Compound & Space group & System & Theory & Remark & Result \\
\hline
Sr2AsBr & I4_1/amd, No. 141 & - & HSE06 & - & formation energy -1.76 eV per atom \\
V2TiMoO8 & Cmm2, No. 35 & - & r2SCAN+D3(BJ)-ATM & - & density of states within about 0.4 eV of the Fermi level 0.336 states/eV per atom; spin polarisation near the Fermi level 94.48 %; largest spin moment on one atom 1.317 μB \\
HfZr$_4$NbN$_6$ & P3m1 & S$_{\mathrm{N}}$ (site 5 of 6), 1 in 18 & OFR2 & - & density of states within about 0.4 eV of the Fermi level 0.355 states/eV per atom \\
Cu$_2$TeBr$_6$ & R-3 & neutral V$_{\mathrm{Br}}$, 36-atom cell & r2SCAN+D3(BJ) & - & theoretical widest gap near the Fermi level 0.592 eV; theoretical gap between filled and empty levels 0.592 eV \\
Cs$_2$Mn$_3$Se$_4$ & Ibam & neutral V$_{\mathrm{Se}}$, 36-atom cell & TM & not the ground state & theoretical widest gap near the Fermi level 0.418 eV; theoretical gap between filled and empty levels 0.418 eV \\
SrAuIn$_2$Ge & I4mm & Y$_{\mathrm{Sr}}$, 1 in 5 & PBEsol & - & lattice constant a 4.488 Å; lattice constant c 11.77 Å; mean distance from the doped site to its 16 nearest neighbours 3.530 Å; change in volume per atom -1.570 % \\
NbSiC$_2$ & Pmn2$_1$ & (100) surface, 9.5 Å film & PBEsol & - & density of states within about 0.2 eV of the Fermi level 0.303 states/eV per atom \\
Y2ZnGa3 & P3m1 & - & r2SCAN & - & formation energy -0.70 eV per atom \\
CaGe$_2$As$_2$ & R-3m & nanosheet, 2 layers & r2SCAN & - & electron affinity 3.71 eV \\
In5PAsSb3 & Imm2 & neutral Sb vacancy (site 1 of 3), 30-atom cell & LDA & - & theoretical gap between filled and empty levels 0.000 eV \\
Ta$_3$W$_2$Mo$_3$ & Immm & (100) surface, 4.8 Å film & r2SCAN & - & work function 3.76 eV \\
Mg$_6$PtAg$_2$ & P-3m1 & - & HSE12s & - & density of states within about 0.2 eV of the Fermi level 0.249 states/eV per atom \\